Simulation summary

1. RbLuO2(10-14) (R-3m)/Ho2O2Se(0001) (P-3m1) heterojunction: r2SCAN+rVV10 with HSE06 band edges (remark: 4f levels left out) valence-band edge of the film above that of the substrate -1.93 eV, conduction-band edge of the film above that of the substrate 0.277 eV
2. Fm-3m ScN(100) on P42/mnm MgF2(100): r2SCAN+rVV10 with HSE06 band edges valence-band edge of the film above that of the substrate 5.97 eV, conduction-band edge of the film above that of the substrate -2.74 eV